{"formula": "ScZr₃N₅", "sg": "Cm", "case": "He in an interstitial position", "xc": "r2SCAN", "change of the cell's net moment with one He atom added [μB]": 0.00}